First-principles data

According to r²SCAN, ZrOs$_2$ (P6$_3$/mmc) has a calculated density of 15.60 g/cm3, an E$_{hull}$ (compound itself excluded from the hull) of -10 meV/atom, a cohesive energy of 7.74 eV atom⁻¹ and a density of states at the Fermi level of 0.80 per eV per atom. According to r2SCAN+rVV10, La$_2$ThBe$_3$Si$_3$ (I4$_1$md) has a calculated density of 5.76 g/cm3, an E$_{hull}$ (compound itself excluded from the hull) of 45 meV/atom, a cohesive energy of 5.15 eV atom⁻¹ and a density of states at the Fermi level of 0.35 per eV per atom. At the r²SCAN level, ThCr2B6 (Immm) shows a calculated density of 7.83 g/cm3, an E$_{hull}$ (compound itself excluded from the hull) of -6 meV/atom, a cohesive energy of 6.10 eV atom⁻¹ and a density of states at the Fermi level of 0.29 per eV per atom. At the r²SCAN level, K$_2$Mg$_2$TeO$_6$ (C2/m) shows a calculated density of 3.83 g/cm3, an E$_{hull}$ (compound itself excluded from the hull) of -34 meV/atom and a cohesive energy of 4.33 eV atom⁻¹. At the r²SCAN level, BaAlSi (P$\bar{6}$m2) shows a calculated density of 3.82 g/cm3, an E$_{hull}$ (compound itself excluded from the hull) of -35 meV/atom, a cohesive energy of 3.90 eV atom⁻¹ and a density of states at the Fermi level of 0.46 per eV per atom. According to r²SCAN, sodium lanthanum titanate (R32) has a calculated density of 5.10 g/cm3 and a cohesive energy of 6.45 eV atom⁻¹. At the r²SCAN level, SrPd4B (Pnma) shows a calculated density of 8.68 g/cm3, an E$_{hull}$ (compound itself excluded from the hull) of -57 meV/atom, a cohesive energy of 4.62 eV atom⁻¹ and a density of states at the Fermi level of 0.27 per eV per atom. At the r2SCAN+rVV10 level, RbCdAs (P63/mmc) shows a calculated density of 4.80 g/cm3, an E$_{hull}$ (compound itself excluded from the hull) of 29 meV/atom and a cohesive energy of 2.25 eV atom⁻¹. At the r²SCAN level, KZn₂(BO₃)Br₂ (#155) shows a calculated density of 3.19 g/cm3, an E$_{hull}$ (compound itself excluded from the hull) of -10 meV/atom and a cohesive energy of 4.28 eV atom⁻¹. At the r²SCAN level, Mg$_2$AuAl$_3$ (P6$_3$/mmc) shows a calculated density of 5.10 g/cm3, a cohesive energy of 3.20 eV atom⁻¹ and a density of states at the Fermi level of 0.245 per eV per atom. At the r²SCAN level, ScIrSb (F$\bar{4}$3m) shows a calculated density of 9.49 g/cm3, an E$_{hull}$ (compound itself excluded from the hull) of -81 meV/atom, a cohesive energy of 5.54 eV atom⁻¹ and a density of states at the Fermi level of 0.82 per eV per atom. At the r²SCAN level, Hg$_4$Sb$_4$O$_5$Br$_6$ (P2$_1$/c) shows a calculated density of 5.60 g/cm3, an E$_{hull}$ (compound itself excluded from the hull) of 27 meV/atom and a cohesive energy of 2.73 eV atom⁻¹.